Calculated properties

rhombohedral Ba6NiHf5O18(10-14) slab (R-3m), spin polarisation off by r²SCAN+rVV10 → surface energy 1.28 J/m2
cubic Zr3Sn (Pm-3m) by DFT (r2SCAN) → phonon-limited resistivity at 300 K along the best direction in r2SCAN 60.44 μΩ cm, ratio of the highest to the lowest resistivity by direction in r2SCAN 1.00, phonon-limited resistivity at 77 K by Ziman's formula in r2SCAN 12.10 μΩ cm, rise of the phonon-limited resistivity with temperature at 300 K in r2SCAN 0.347 % per K, Drude lifetime of the electrons at 300 K in r2SCAN 4.8 fs, plasma energy in r2SCAN 4.10 eV
tetragonal Ba2CaSb2 (I-42d), spin polarisation off by r²SCAN+rVV10 → calculated band gap 0.23 eV
Y2PaRu2 (Immm) by anisotropic Eliashberg theory in r²SCAN → superconducting temperature by anisotropic Eliashberg theory in r2SCAN 6.4 K
cubic BiPtSe (P2_13) by r²SCAN+rVV10 → bulk modulus 106 GPa
monoclinic ZnRuO4(010) slab (P2/c) by DFT (r2SCAN) → work function 6.47 eV
hexagonal CrB4O6N (P6_3/m) by r²SCAN+U → density 3.27 g/cm³, energy above competing phases 150 meV/atom
tetragonal AgZn2AlTe4 (I-42m) by hybrid DFT (HSE06) → calculated band gap 2.08 eV
monoclinic BaS7 (C2) by DFT (r2SCAN) → shear modulus 7 GPa, Young's modulus 17 GPa
hexagonal CaAs2O6 (P6_3/mcm) by DD-r²SCANH with spin-orbit coupling → excess of the least direct gap over the band gap by DD-r2SCANH 0.21 eV
trigonal CsK2P (P-3m1) by HSE06 with spin-orbit coupling where it matters, at 300 K → density-of-states mass of the holes in HSE06 9.20 mₑ
tetragonal Ag2AlBTe4 (I-4) by hybrid DFT (HSE06) → calculated least direct gap 2.04 eV